tetragonal SrRu2P2 (I4/mmm), Pd replacing Ru, 1 out of 10; r2SCAN; electronic density of states near the Fermi level (within about 0.4 eV) 0.312 states/eV per atom